Q: What does a mean-field microkinetic model on RPBE//rev-vdW-DF2 (worse than guessing on published processes) give for thermal ALD of RuAl on Al-terminated RuAl(100) from RuH2(PF3)4, then AlH(CH3)2 (doses: 10 Pa for 2 s then 100 Pa for 10 s, with 5 s purges) (remark: this model missed its lab check; growth from the precursor alone may be false; the cycles deposit an excess of the co-reactant's metal; the co-reactant alone keeps depositing its own metal)?
A: The net number of Al atoms deposited per unit area per cycle at 300 °C is 6.5 atoms/nm², the net number of Ru atoms deposited per unit area per cycle at 300 °C is 0.00 atoms/nm², the net number of Al atoms deposited per unit area per cycle at 400 °C is 430 atoms/nm² and the net number of Ru atoms deposited per unit area per cycle at 400 °C is 0.00 atoms/nm².

Task: estimate the r2SCAN+rVV10 result for acetic acid adsorbed on bare monoclinic HfO2(001) (coverage 0.95 per nm², intact) (remark: the surface is metastable, as it has a lower form; at best metastable, as a reacted form is lower in r2SCAN+rVV10; a bond of the surface opens).
Answer: distortion energy of the surface on adsorption 1.49 eV, deformation energy of the adsorbate 2.65 eV, adsorbate-surface interaction energy relative to the deformed fragments -7.06 eV and nonlocal vdW term of the adsorption energy -0.38 eV

Q: What does B2GP-PLYP-D3(BJ)//ωB97X-D3(BJ) give for the gas-phase dissociative electron attachment e⁻ + NEtMe2 → (CH3)2NCHCH3 + H⁻ (parent molecule: ethyldimethylamine) (remark: not checked against measurements)?
A: The 0 K thermochemical limit for the reaction is 3.27 eV.

Q: What does r2SCAN meta-GGA give for a substitutional N dopant adjacent to a substitutional P dopant in germanium (at the measured lattice, charge 0, C3v symmetry, local vibrational mode: the highest of 3, 2-fold degenerate)?
A: The wave number within the harmonic approximation is 577 cm^-1, the harmonic frequency calculated in the 64-atom host supercell with one k-point is 592 cm^-1 and the harmonic LVM frequency (defect nitrogen as ¹⁵N instead of ¹⁴N) is 559 cm^-1.

Task: estimate the HSE06 hybrid DFT result for C on O's site next to interstitial H in HfZrO4 [Pc] (polar orthorhombic phase, Hf and Zr in alternate (001) planes, charge 0, spin 1/2, on the O site with 2 Hf and 1 Zr at a mean 2.11 Å, about C1 symmetry, nucleus: Zr with 6 O at 2.05 to 2.29 Å and 1 C at 2.30 Å, 2.3 Å from the atom with the most spin) (remark: this charge is never the stable one; the isotropic part lacks core polarization).
Answer: ⁹¹Zr dipolar hyperfine term T (A∥ = a_iso + 2T) -9.61 MHz

Q: What does CCSD(T)//ωB97X-D3(BJ) give for e + SiFClBr → Cl + SiFBr+ + 2e (dissociative ionization, gas phase) (remark: not checked against measurements)?
A: The 0 K thermochemical limit for the reaction is 12.59 eV.

Q: What does transition-state theory on r2SCAN+rVV10 give for the etch step (*O)3SiF + HF(g) + H2O(g) → (*O)2SiF2 + *OH + H2O(g) (HF breaking the Si-O back bond, with H2O as the proton's relay) on amorphous SiO2 surface with 4.1 OH nm⁻² (at a site where one Si atom starts bonded to F at 1.58, O at 1.60, O at 1.61, O at 1.63 Å, 1.45 nm² cell) (remark: this method missed its lab check on barriers; one patch of a glass that a learned potential made; one site of one small amorphous model; the reference surface relaxed to a lower form; the surface is metastable, as it has a lower form)?
A: The log10(k/s⁻¹) from the adsorbed state at 25 °C is -2.4, the log10(k/s⁻¹) from the adsorbed state at 250 °C is 3.4 and the log10(k/s⁻¹) from the adsorbed state at 600 °C is 6.4.

Task: estimate the r2SCAN+rVV10 result for V_N at a (21-30) 180° domain wall in wurtzite GaN (an IDB* with a kink every 2½ cells, whose step moves those kinks, charge +1, one defect per 87 Å² of wall) (remark: not checked against measurements; uncorrected for its images' field, which can attract the wall).
Answer: activation energy of the single wall step that crosses the defect, taken in the easier direction 0.708 eV, barrier to the wall stepping through the defect in the less favourable direction 0.709 eV, largest overall uphill energy for the domain wall to get past the defect, easier of the two directions 1.453 eV and highest overall energy barrier for domain-wall motion past the defect in the harder direction 1.453 eV

Q: What does r2SCAN meta-GGA give for an Sb atom dissolved interstitially in amorphous Si3N4 (charge +3, Fermi level at mid-gap, mean over cells' lowest sites) (remark: not checked against measurements; a learned potential made the glass; the guest binds to a flaw of the glass in some cells)?
A: The E_sol (ref. bulk Sb) is 5.11 eV and the solution energy relative to an isolated Sb atom is 2.57 eV.

Q: What does rev-vdW-DF2 give for the elementary step CHCHCHC* → CCHCHC* + H* at the N/Ti-terminated (100) surface of TiN (remark: not checked against measurements)?
A: The ΔEr (each adsorbed species calculated separately) is 1.04 eV.

Q: What does DD-PBE0 on HSE06 geometries give for Ti on Si's site in Si2N2O [Cmc21] (charge -2, spin 1, about C1 symmetry, nucleus: O with 1 Si at 1.57 Å and 1 Ti at 1.91 Å, 1.91 Å from the atom with the most spin) (remark: this charge is never the stable one; the ground state is unsure)?
A: The a_iso(¹⁷O) is 4.67 MHz, the axial component of the ¹⁷O hyperfine tensor, (A∥ − A_iso)/2 is 0.48 MHz, the ¹⁷O NQCC is -2.50 MHz and the local spin population from Voronoi analysis is 0.036 electrons.

Q: What does ωB97M-V//ωB97X-D3(BJ) give for the gas-phase ion-pair formation e⁻ + SnCl(OMe) → Sn(OMe)⁺ + Cl⁻ + e⁻ (remark: not checked against measurements)?
A: The 0 K thermochemical limit for the reaction is 7.01 eV.

Task: estimate the rev-vdW-DF2 result for the reaction Mo((CH3)3CN)2(N(CH3)2)N* → Mo((CH3)3CN)2N* + N(CH3)2* on Mo/N-terminated β-Mo2N(001) (remark: this method puts whole depositions too far uphill; the program warned about an electronic state).
Answer: ΔEr (each adsorbed species calculated separately) 0.41 eV

Q: What does r2SCAN-D4//PBE0-D3(BJ) give for the gas-phase reaction [TaBr5]2 → 2 TaBr5 (remark: not checked against measurements)?
A: The enthalpy of dissociation at 298 K is 41.7 kJ/mol.

Task: estimate the r2SCAN+rVV10 on rescaled rev-vdW-DF2 geometries result for inward migration of hydrogen at the Al/Ir-terminated (110) surface of IrAl (the most weakly bound atom of an adsorbed layer of 9.8 H atoms/nm² (5 per cell), with the others left on the surface, from its most stable site up to 2.15 Å deep to that 2.15 to 4.3 Å deep) (remark: not checked against measurements).
Answer: effective barrier for the overall process, ZPE not included 0.81 eV

Task: estimate the r2SCAN+rVV10 result for a freestanding (111)-oriented ZrO2 thin film 5 cation layers thick, cut from the ferroelectric orthorhombic Pca2_1 phase (polar axis c, with 1 × (3 O replaced by 2 N) on each face per 46 Å² cell) (remark: not checked against measurements; it may have no barrier to the lower form; only metastable).
Answer: average M–N_3c bond length on the positive polar face 2.12 angstrom, average Bader charge of 3-fold coordinated N on the positive polar surface -1.64 e, average M–N_4c bond length on the positive polar face 2.17 angstrom, average Bader charge of 4-fold coordinated N on the positive polar surface -1.69 e, average M–O_2c bond length on the positive polar face 2.02 angstrom and average Bader charge of 2-fold coordinated O on the positive polar surface -1.31 e

Q: What does r2SCAN meta-GGA give for H interstitial defect in amorphous InGaZnO4, cooling rate = 3 K/ps (charge +1, as a hydroxyl whose O is bonded to Ga at 2.04 Å, Zn at 2.16 Å, In at 2.18 Å, with the next O 1.71 Å from H) (remark: a learned potential made the glass; this method's wavenumbers just missed their lab check)?
A: The ω(O-H), harmonic stretch is 3007 cm^-1, the O–H bond length is 1.001 angstrom and the Bader charge of H is 0.61 e.

Q: What does DLPNO-CCSD(T)/CBS//B3LYP-D4 plus ωB97M-V/SMD solvation give for the aqueous oxidation of the Si-Sb bond of SiH2(OH)-SbH2 (a cluster model of antimony-doped silicon) by HO2⁻ (3 further explicit waters, etchant at 1 mol/L, multistep oxidation) (remark: this method missed its lab check; the change with temperature is unreliable)?
A: The base-10 logarithm of the per-bond Eyring rate in s⁻¹ at 80 °C and an etchant concentration of 1 mol L⁻¹ is 7.3.

Q: What does ωB97M-V//ωB97X-D3(BJ) give for the gas-phase dissociative ionization e⁻ + SiEtCl2 → SiCl2 + C2H5⁺ + 2 e⁻ (remark: not checked against measurements)?
A: The 0 K thermochemical limit for the reaction is 9.75 eV.

Task: estimate the optB88-vdW//rev-vdW-DF2 result for Mo(CH2CHCH2)Cp adsorbed on Mo(110) (remark: the same calculation in rev-vdW-DF2 missed its lab check).
Answer: formation energy referenced to solid Mo and gas-phase CH4 and H2 6.14 eV

Task: estimate the PBE0-D3(BJ) on r2SCAN+rVV10 geometries result for the reaction Si-O + HCl → Si-Cl + H-O of one molecule with one Si-O bond in amorphous silicon oxycarbide with 9% C and no H (modelled as Si42C10O64) (at one 1.63 Å bond picked as typical, with the attacked Si bonded to 4 O, and the leaving O to 2 Si at an angle of 134° to the bond) (remark: the same calculation in r2SCAN+rVV10 missed its lab check on reaction energies; the glass is a bond-switching model; the attacked bond doesn't fully break).
Answer: energy change on reaction, starting from the free gas and the gas-free glass (negative when favoured) 1.01 eV

Q: What does DFT (PBEsol) give for Pca2_1 Hf0.5Zr0.5O2:(Gd,Ga) with 6.25% Gd and 6.25% Ga on the cation sublattice and 3.12% charge-compensating V_O on the O sublattice (stress-free, one quasi-random Hf14Zr14Gd2Ga2O62 cell) (remark: not checked against measurements)?
A: The BH is 203 GPa and the Hill average of the shear modulus, μH is 89 GPa.

Task: estimate the HSE06 hybrid DFT result for interstitial fluorine in an m-ZrO2(010) stack contacted on both sides by TiN(001) electrodes, with an O excess of 5.5 nm⁻² (2.1 Å from the electrode's outer plane at interface 1, 9.2×10¹³ per cm²) (remark: one site in one model).
Answer: Bader charge transfer from defect to electrode, in electrons gained by the electrode -0.68 and Bader partial charge of F -0.80 e

Q: What does RPBE give for a 5-atom In cluster on Al(111) (unreacted with the surface) (remark: the same calculation in r2SCAN+rVV10 missed its lab check)?
A: The energy of the heaped or upright form less the flat-lying form is 0.36 eV.

Q: What does r2SCAN on r2SCAN+rVV10 geometries give for the reaction P-O + NH3 → P-NH2 + H-O of one molecule with one P-O bond in phosphosilicate glass with one P to eight Si (modelled as Si32P4O74) (at one 1.59 Å bond picked for a low transition state, with the attacked P bonded to 4 O, and the leaving O to 2 P at an angle of 132° to the bond) (remark: barely checked against measurements; the glass is a bond-switching model; probably about 0.2 eV too low, to judge by coupled cluster on molecules; the highest of 2 saddles; a higher saddle may lie on the way)?
A: The ETS (vs. free gas + empty glass) is 1.28 eV and the activation energy Ea from the lowest-energy pre-reaction state at the bond is 1.41 eV.

Task: estimate the r2SCAN+rVV10 result for the reaction N-SiH2I* + NH2 → N-SiH2(NH2)* + I (ligand's substitution by a radical; following N-H* + SiH2I2 → N-SiH2I* + HI; the grafted Si is bonded to one NH of the surface) on (0001)-oriented beta-Si3N4 with surface concentrations of 6.0 NH2/nm2 and 6.0 NH/nm2 (1.50 nm² cell).
Answer: pre-reaction HOMO level of the slab relative to E_vac -4.80 eV, slab LUMO energy relative to vacuum before the reaction step -0.94 eV, post-reaction HOMO level of the slab relative to E_vac (any gaseous by-product removed) -4.29 eV and slab LUMO energy relative to vacuum after the reaction step (any gaseous product removed) -0.53 eV

Q: What does PBE0-D3(BJ)//ωB97X-D3(BJ) give for gas-phase ion-pair production with cation rearrangement (e⁻ + CH3CHFCH3 → CH3CHFCH2⁺ + H⁻ + e⁻) (parent molecule: 2-fluoropropane) (remark: not checked against measurements)?
A: The 0 K thermochemical limit for the reaction is 10.45 eV.

Task: estimate the RPBE//rev-vdW-DF2 result for the reaction 2 RhAl(s) + [RhCl3]2(g) → 4 Rh(s) + [AlCl3]2(g) (remark: this method missed its lab check, putting depositions too far uphill).
Answer: reaction energy without zero-point or thermal corrections -5.63 eV, ΔG at 200 °C with each gas at 1 bar -5.46 eV, ΔG at 300 °C with each gas at 1 bar -5.42 eV and ΔG at 400 °C with each gas at 1 bar -5.39 eV

Q: What does a mean-field microkinetic model on r2SCAN+rVV10//rev-vdW-DF2 (worse than guessing on published processes) give for thermal atomic layer deposition of CoSi from Co(CO)3(NO) followed by SiH3CH3 on the mixed Co/Si-terminated CoSi(100) surface (doses: 10 Pa for 2 s then 100 Pa for 10 s, with 5 s purges) (remark: this model missed its lab check; growth from the precursor alone may be false; the model has no sink for the precursor's carbon, so any that stays limits growth; saturation is unsure, as dense layers rebuild the surface; the slab's lower magnetic state isn't used; no growth of CoSi, with solid C favoured; that may be false, as this functional puts deposition too far uphill)?
A: The net number of Co atoms deposited per unit area per cycle at 100 °C is 0.00 atoms/nm² and the net number of Si atoms deposited per unit area per cycle at 100 °C is 0.00 atoms/nm².

Q: What does RPBE ΔSCF on r2SCAN+rVV10 geometries give for an O atom (bonded to C, and to Cu of the surface; accepting an H bond from O) of intact adsorbed acetylacetone (enol) on bare Cu(111) (coverage 1.14 per nm²) (remark: not checked against measurements)?
A: The core-level O 1s binding-energy shift (relative to O bonded to C in gaseous Hacac, after adding the adsorbate-free surface's work function) is -1.28 eV.

Task: estimate the scalar-relativistic LDA result for a pair of neutral Be and Ar atoms in vacuum (lowest electronic state found, spin-unrestricted) (remark: unlike r2SCAN's).
Answer: excess of α over β electrons at an interatomic distance of 0.7 Å 0.00

Task: estimate the r2SCAN-D4//ωB97X-D3(BJ) result for the gas-phase dissociative ionization e⁻ + MoCpMe(CO) → MoMe(CO)⁺ + Cp + 2 e⁻ (remark: not checked against measurements; a ground state's spin is unsure).
Answer: 0 K thermochemical limit for the reaction 10.76 eV